Calculated properties

Sc2InN3 (C2/m) was studied in PBEsol, where its lowest optical phonon at the zone centre (negative if imaginary) equals 126.6 cm⁻¹.